Computed values

bare Cu(111), reaction Ru(EtCp)2 → C14H17Ru* + H* (by C-H scission; Ru(EtCp)2 = bis(ethylcyclopentadienyl)ruthenium) at a full inhibitor layer of 1-hexyne (bound by BuCCH → C6H9* + ½ H2; 6.1 per nm²), 1.48 nm² cell
functional: optB88-vdW//r²SCAN+rVV10
remark: not checked against measurements; a surface atom is drawn up, over an unknown barrier; from a constrained structure, not a true saddle
saddle-point energy relative to the isolated reactants: 3.90 eV
Ea from the adsorbed state: 4.47 eV
ETS(inhibited) − ETS(uninhibited), each at its best site: 3.72 eV

amorphous InGaZnO4, Ga atom (bonded to 4 O; 3.84 Å from the defect) at interstitial H (charge -1; as H on metal; nearest metals Zn at 1.7 Å, In at 2.1 Å, Zn at 2.9 Å, Ga at 3.0 Å and In at 3.2 Å)
functional: DFT (r2SCAN)
remark: not checked against measurements; a learned potential made the glass; usually not the lowest form at this charge; includes a lasting rearrangement of the glass; without the cell's charged background, about 0.2 eV higher per unit of positive charge; with the core hole its sign may differ
initial-state chemical shift of the Ga 1s binding energy from its mean in the defect-free film: 0.21 eV
initial-state contribution to the Ga 1s binding energy shift, referenced to the same atom with no defect present: 0.12 eV

the gas-phase dissociative ionization e⁻ + InMe(PH3) → In(PH3) + CH3⁺ + 2 e⁻
functional: ωB97M-V//ωB97X-D3(BJ)
remark: not checked against measurements
thermodynamic threshold energy at 0 K: 12.07 eV

reaction Hf(CH3NCH2)(N(CH3)2)* → Hf(N(CH3)2)* + CH3NCH2* on Hf/N-terminated HfN(100)
functional: optB88-vdW//rev-vdW-DF2
remark: the same calculation in rev-vdW-DF2 missed its lab check; the program warned about an electronic state; the saddle has no imaginary mode on a rigid slab
activation energy (Ea) relative to the adsorbed reactant state: 1.66 eV

amorphous Al2O3 (7.2 F nm⁻²), reaction Al* + 3 F* + 2 PMe3(g) → Al vacancy + AlF3(PMe3)2(g) at a top Al atom (originally bonded to 2 O and 2 F), 1.11 nm² surface cell
functional: HSE06-D3(BJ)//r²SCAN+rVV10
remark: not checked against measurements; one patch of a glass that a learned potential made; the surface is metastable, as it has a lower form
total reaction energy per atom removed: 0.91 eV

Al2Cu in No. 140, In_Al defect, chemical-potential range limited by precipitation of the pure elements or by vacancies forming spontaneously, without other compounds as competing phases
functional: optB86b-vdW on r²SCAN geometries
remark: not checked against measurements
solution energy of In under Cu-rich conditions, relative to bulk In: 0.40 eV
solution energy of In under Al-rich conditions, relative to bulk In: 0.64 eV

CH2CHCHC* → CHCHCHC* + H* on Al/Sc-terminated Al3Sc(111)
functional: r²SCAN+rVV10//rev-vdW-DF2
remark: not checked against measurements
reaction energy relative to isolated adsorbed species, without coadsorbate interactions: -0.37 eV

non-polar orthorhombic (Pbcn) Hf0.5Zr0.5O2 with La on 12.5% of the cation sites and F on 6.25% of the anion sites, stress-free, one quasi-random Hf14Zr14La4O60F4 cell
functional: r²SCAN+rVV10
remark: not checked against measurements
smallest pseudocubic lattice constant: 5.094 angstrom
intermediate-length cell edge in the pseudocubic setting: 5.229 angstrom
maximum pseudocubic lattice parameter: 5.522 angstrom

α-SnO in No. 129, Cu_i defect
functional: HSE06 + a hydrogenic model with r²SCAN's band mass
remark: an unsure finite-size correction; a lower state may be missing; less sure for a partly filled d or f shell; this method missed its lab check
(+1/0) charge transition level above the VBM: 0.33 eV
donor ionization energy (+1/0): 0.01 eV

SnO2 (P42/mnm) with As on 6.25% of the Sn sites (1.7×10²¹ cm⁻³), periodic array of neutral dopants, at the undoped r2SCAN lattice, no spin-orbit coupling
functional: LAK on r²SCAN geometries
remark: not checked against measurements; the mass is rough, as the band is strongly mixed
ratio of doped to pristine band group velocity at the Fermi level, with supercell folding corrected for: 0.96

pristine Ru(0001), C atom (in C2H6N; bonded to 3 H and N; one of 4 alike) of the adsorbed product of the step Ti(NMe2)3* → Ti(NMe2)2* + NMe2* (earlier: Ti(NMe2)4 dissociates at its bond to NMe2), 0.99 nm⁻² coverage
functional: PBEsol ΔSCF on r²SCAN+rVV10 geometries
remark: not checked against measurements; the product may have lower forms
ΔEB(C 1s) vs. gas-phase Ti[N(CH3)2]4 (C bonded to 3 H and N) after adding Φ of the adsorbate-free surface to the Fermi-referenced EB: -0.38 eV

aqueous cleavage of the Ge-O bond of GeF3-OSiH3 (a cluster model of SiGe's oxide) by H2O2 (keeping its O-O bond), associative pathway, 3 additional explicit waters, etchant concentration 1 mol/L
functional: LC-ωPBE-D3(BJ)/SMD//B3LYP-D4
remark: this method missed its lab check
ΔG‡(25 °C, largest rise from reactants or any earlier minimum, incl. off-path): 51.3 kJ/mol
log10 of the reaction rate per bond in 1/s from the Eyring equation at 25 °C with 1 M etchant: 3.8

MgCp2 adsorbed on β-Si3N4(0001) with 6.0 OH and 6.0 NH per nm², not dissociated, surface concentration 0.67E14 cm-2
functional: r²SCAN+rVV10
remark: the surface is metastable, as it has a lower form
adsorbate net charge from Bader analysis: 0.05 e
vacuum level shift ΔE_vac due to adsorption: 0.00 eV

pseudomorphic Pt on bare TiN(100)
functional: DFT-PBEsol
remark: the same calculation in r2SCAN+rVV10 missed its lab check on wetting; the program warned about an electronic state
monolayer binding energy per adatom, relative to atoms in vacuum, for the first ML (> 0 if bound): 5.31 eV

C in No. 227, As_i defect, defect charge +1, spin magnetic moment 2 μB
functional: DFT-PBEsol
remark: from a small supercell, whose images affect the defect strongly
smallest eigenvalue of the on-site force-constant matrix of As: 43.4 eV/Å²
on-site IFC of As (intermediate axis): 52.5 eV/Å²
largest eigenvalue of the on-site force-constant matrix of As: 58.8 eV/Å²

sudburyite (PdSb) in P63/mmc, r2SCAN structure
functional: HSE06 + Boltzmann transport with a constant mean free path
remark: not checked against measurements
transverse Lorentz-force magnetoresistance Δρ/ρ (mean over three axes, B × MFP = 100 T nm): 1.2 %
transverse Lorentz-force magnetoresistance Δρ/ρ (mean over three axes, B × MFP = 1000 T nm): 30 %
relative resistivity change from orbital motion in a longitudinal magnetic field, averaged over three axes at Bℓ = 100 T nm: 0.69 %
relative resistivity change from orbital motion in a longitudinal magnetic field, averaged over three axes at Bℓ = 1000 T nm: 14 %

IrO2 in No. 136, Al_O defect
functional: PBEsol on r²SCAN geometries
remark: not checked against measurements
solution energy of Al relative to bulk Al and O2: 2.55 eV

the reaction SiOC(CH3)(CHC(CH3)(O))* → acac* + Si* on Rh(111), acac: acetylacetonate
functional: r²SCAN+rVV10//rev-vdW-DF2
remark: not checked against measurements; the slab's lower magnetic state isn't used
reaction energy relative to isolated adsorbed species, without coadsorbate interactions: 0.29 eV

net reaction MoI4(g) + 3SiH3N(CH3)2(g) = MoSi2(s) + SiI4(g) + 3HN(CH3)2(g) + 3H2(g)
functional: optB88-vdW//rev-vdW-DF2
remark: this method missed its lab check, putting depositions too far uphill
reaction energy without zero-point or thermal corrections: -1.94 eV
ΔrG at 200 °C, pi = 1 bar for every gas: -3.17 eV
ΔrG at 300 °C, pi = 1 bar for every gas: -3.45 eV
ΔrG at 400 °C, pi = 1 bar for every gas: -3.72 eV

clean (100)-oriented TiN surface, tricarbonyl(cycloheptatriene)molybdenum adsorbed on a full inhibitor layer of butanethiol (bound by BuSH → C4H9S* + ½ H2; 5.6 per nm²), 1.78 nm² supercell
functional: rev-vdW-DF2//r²SCAN+rVV10
remark: not checked against measurements; its electronic state is in doubt; the reference layer relaxed to a lower form
E_ads of the molecule (negative = bound): -0.39 eV

amorphous indium gallium zinc oxide with an atomic ratio of In:Ga:Zn = 5:1:3, Zn atom (neighbours O at 1.90, 1.93 and 2.00 Å; nearest metal Zn at 2.94 Å; 2.0 Å from the defect) at an O vacancy (charge +1; the missing O was bonded to 1 Ga and 2 Zn; nearest metals Ga at 1.8 Å, Zn at 2.0 Å, Zn at 2.2 Å, In at 2.9 Å and Ga at 3.4 Å)
functional: LAK on r²SCAN geometries
remark: not checked against measurements; a learned potential made the glass; the isotropic part lacks core polarization; this form is never the stable one in HSE06
isotropic part of the ⁶⁷Zn hyperfine interaction: 94.0 MHz
principal value of A(⁶⁷Zn) with the smallest magnitude: 86.0 MHz
intermediate-magnitude ⁶⁷Zn A-tensor principal component: 89.0 MHz
largest-magnitude ⁶⁷Zn A-tensor principal component: 108 MHz

the reaction Ir(CO)2* → Ir(CO)* + CO* on Al/Ir-terminated IrAl(110)
functional: harmonic transition-state theory on rev-vdW-DF2
remark: this method missed its lab check on barriers; an earlier saddle may be higher
log10(k1/s⁻¹), forward step, T = 200 °C: 6.6
log10(k1/s⁻¹), forward step, T = 300 °C: 7.6
log10(k1/s⁻¹), forward step, T = 400 °C: 8.3
log10(k_rev/s⁻¹) at 300 °C, per site at unit coverages: 8.1

SiH2F_ads → SiHF_ads + H_ads on silicon-terminated TaSi2(10-12)
functional: rev-vdW-DF2
remark: not checked against measurements; the surface itself rearranges
reaction energy relative to isolated adsorbed species, without coadsorbate interactions: -0.35 eV

t-Hf0.5Zr0.5O2:Lu (P42/nmc) with 6.25% Lu on the cation sublattice and 1.56% charge-compensating V_O on the O sublattice, polar-phase (001) in-plane lattice, ε∥ = 0%, this phase in its lowest-energy epitaxial orientation, single quasirandom Hf15Zr15Lu2O63 supercell
functional: r²SCAN+rVV10
remark: the tetragonal cell is distorted, and is tetragonal only on average
⟨Z*⟩ of Lu: 3.92 e
⟨Z*⟩ of Hf: 5.23 e
⟨Z*⟩ of Zr: 5.34 e
⟨Z*⟩ of O: -2.64 e

formation of MoF6* and NH2* from Mo(NH2)F6* on the Mo/N-terminated (001) facet of β-phase Mo2N
functional: harmonic transition-state theory on optB88-vdW//rev-vdW-DF2
remark: the same calculation in rev-vdW-DF2 missed its lab check on barriers; the barrier may be too low, as DFT didn't follow the whole path
log10(k1/s⁻¹), forward step, T = 200 °C: 9.9
log10(k1/s⁻¹), forward step, T = 300 °C: 10.5
log10(k1/s⁻¹), forward step, T = 400 °C: 11.0
log10(k_rev/s⁻¹) at 300 °C, per site at unit coverages: 6.0

α-quartz SiO2 in No. 154, interstitial K diffusion, path: the lowest for long-range travel along one line, charge +1
functional: DFT (r2SCAN)
remark: depends on the cell's size; not checked against measurements
minimum eigenvalue of ΔPij = Pij(saddle) − ⟨Pij(ground state)⟩, averaged over orientations, P being the elastic dipole tensor (positive for expansion): -4.1 eV
intermediate principal value of the saddle-point elastic dipole tensor relative to the orientation-averaged ground state (positive = expansive): 1.0 eV
ΔP_max, largest principal elastic dipole of the transition state after subtracting the orientation-averaged ground-state dipole (positive for dilatation of the crystal): 5.6 eV

amorphous indium gallium zinc oxide with an atomic ratio of In:Ga:Zn = 5:1:6, nearest metal to an H on metal at an O vacancy holding one H (charge +1)
functional: DFT (r2SCAN)
remark: such values missed their lab check; a learned potential made the glass
magnitude of the ⁷¹Ga quadrupole coupling constant C_Q, averaged over 4 sites where the metal is Ga: 14.8 MHz
min abs(C_Q) of ⁷¹Ga for 4 sites with Ga as that atom: 13.5 MHz
magnitude of the strongest ⁷¹Ga NMR quadrupolar coupling C_Q among 4 such Ga sites: 16.5 MHz
1σ spread in the absolute ⁷¹Ga quadrupole coupling constant C_Q across 4 sites where the atom is Ga: 1.4 MHz

an isolated pair of neutral Mg and Se atoms, lowest electronic state found, classical scattering by the repulsive part of the potential, Se striking Mg at rest, by laboratory energy
functional: scalar-relativistic r²SCAN
remark: not checked against measurements
stopping cross section due to elastic nuclear collisions at 425 eV: 481 eV Å²
stopping cross section due to elastic nuclear collisions at 1275 eV: 831 eV Å²
stopping cross section due to elastic nuclear collisions at 4249 eV: 1390 eV Å²
stopping cross section due to elastic nuclear collisions at 12748 eV: 1900 eV Å²

the Al vacancy on Al/Au-terminated fluorite AuAl2(110), ideal cut
functional: DFT (r2SCAN)
remark: not checked against measurements; this ideal face wouldn't be stable in equilibrium
effective attempt frequency ν* (Vineyard) for migration along [-110]: 6.0 THz
imaginary frequency of the transition state for diffusion along [-110] (absolute value): 1.8 THz

vacant O site near the interface of (001)-oriented monoclinic HfO2 on amorphous SiO2, z = 3.4 Å into a-SiO2 (z = 0 at interface 1), bonding neighbors: 2 Si
functional: hybrid DFT (HSE06)
remark: one site in one model; this method missed its lab check; includes rebonding
configuration coordinate displacement ΔQ for the +2/0 transition: 22.0 amu^½ Å

P4mm BaTiO3(001) slab between two SrO-terminated SrRuO3(001) electrodes held at the same potential, 17 cation planes thick, ending in TiO2, cubic perovskite SrRuO3 strained to fit the film, abrupt single-domain model, with Hf in place of all the outermost cations at its top interface
functional: PBEsol with a finer k-mesh on r²SCAN+rVV10 geometries
remark: not checked against measurements
areal energy difference ΔE/A (polarised up minus polarised down): 0.03 J m⁻²

SiFCH3 adsorbed on the (10-12) facet of NbSi2 with Si as the terminating layer
functional: rev-vdW-DF2
q_ads (Bader): -0.05 e
ΔΦ upon adsorption (1 adsorbate per 1.53 nm²): -0.20 eV
highest harmonic wavenumber of the adsorbate: 3026 cm-1